{"compound": "amorphous mixed oxide of indium, gallium and zinc in the atomic proportions 5:1:3", "system": "no defects", "method": "r²SCAN ΔSCF", "remark": "such values missed their lab check; a learned potential made the glass", "change in the mean binding-energy difference O 1s less Ga 2p (relative to crystalline β-Ga2O3, mean over 4 quenched samples) [eV]": -0.42, "change in the mean binding-energy difference O 1s less Ga 2p (relative to crystalline β-Ga2O3, lowest of 4 quenched samples) [eV]": -0.59, "change in the mean binding-energy difference O 1s less Ga 2p (relative to crystalline β-Ga2O3, highest of 4 quenched samples) [eV]": -0.25, "1σ dispersion over 4 quenched configurations of the change in the site-averaged BE difference, O 1s minus Ga 2p [eV]": 0.14, "change in the mean binding-energy difference O 1s less In 3d (relative to crystalline In2O3, mean over 4 quenched samples) [eV]": 0.01, "change in the mean binding-energy difference O 1s less In 3d (relative to crystalline In2O3, lowest of 4 quenched samples) [eV]": -0.05}
{"compound": "amorphous ternary oxide containing gallium and zinc in a mole ratio of 1 to 2", "system": "quenched, defect-free, sample ID 1", "method": "r²SCAN ΔSCF", "remark": "such values missed their lab check; a learned potential made the glass", "shift in the mean binding-energy separation (O 1s minus Ga 2p) with respect to crystalline β-Ga₂O₃ [eV]": -0.09, "change in the average core-level separation Eb(O 1s) − Eb(Zn 2p) compared with the ZnO crystal [eV]": -0.19}
{"compound": "a-InGaZnO₄ obtained at a quenching rate of 3 K ps⁻¹", "system": "no defects", "method": "LAK ΔSCF on r²SCAN geometries", "remark": "such values missed their lab check; a learned potential made the glass", "change in the mean binding-energy difference O 1s less Ga 2p (relative to crystalline β-Ga2O3, mean over 7 quenched samples) [eV]": -0.23, "change in the mean binding-energy difference O 1s less Ga 2p (relative to crystalline β-Ga2O3, lowest of 7 quenched samples) [eV]": -0.29, "change in the mean binding-energy difference O 1s less Ga 2p (relative to crystalline β-Ga2O3, highest of 7 quenched samples) [eV]": -0.13, "1σ dispersion over 7 quenched configurations of the change in the site-averaged BE difference, O 1s minus Ga 2p [eV]": 0.06, "change in the mean binding-energy difference O 1s less In 3d (relative to crystalline In2O3, mean over 7 quenched samples) [eV]": 0.15, "change in the mean binding-energy difference O 1s less In 3d (relative to crystalline In2O3, lowest of 7 quenched samples) [eV]": -0.01}
{"compound": "amorphous In-Ga-Zn oxide (In:Ga:Zn = 2:1:1)", "system": "defect-free", "method": "HSE06 ΔSCF on r²SCAN geometries", "remark": "such values missed their lab check; a learned potential made the glass", "change in the mean binding-energy difference O 1s less Ga 2p (relative to crystalline β-Ga2O3, mean over 7 quenched samples) [eV]": -0.35, "change in the mean binding-energy difference O 1s less Ga 2p (relative to crystalline β-Ga2O3, lowest of 7 quenched samples) [eV]": -0.44, "change in the mean binding-energy difference O 1s less Ga 2p (relative to crystalline β-Ga2O3, highest of 7 quenched samples) [eV]": -0.25, "1σ dispersion over 7 quenched configurations of the change in the site-averaged BE difference, O 1s minus Ga 2p [eV]": 0.07, "change in the mean binding-energy difference O 1s less In 3d (relative to crystalline In2O3, mean over 7 quenched samples) [eV]": 0.00, "change in the mean binding-energy difference O 1s less In 3d (relative to crystalline In2O3, lowest of 7 quenched samples) [eV]": -0.05}
{"compound": "amorphous In-Ga-Zn oxide (In:Ga:Zn = 1:2:1)", "system": "defect-free", "method": "LAK ΔSCF on r²SCAN geometries", "remark": "such values missed their lab check; a learned potential made the glass", "change in the mean binding-energy difference O 1s less Ga 2p (relative to crystalline β-Ga2O3, mean over 4 quenched samples) [eV]": -0.23, "change in the mean binding-energy difference O 1s less Ga 2p (relative to crystalline β-Ga2O3, lowest of 4 quenched samples) [eV]": -0.27, "change in the mean binding-energy difference O 1s less Ga 2p (relative to crystalline β-Ga2O3, highest of 4 quenched samples) [eV]": -0.16, "1σ dispersion over 4 quenched configurations of the change in the site-averaged BE difference, O 1s minus Ga 2p [eV]": 0.05, "change in the mean binding-energy difference O 1s less In 3d (relative to crystalline In2O3, mean over 4 quenched samples) [eV]": 0.15, "change in the mean binding-energy difference O 1s less In 3d (relative to crystalline In2O3, lowest of 4 quenched samples) [eV]": 0.07}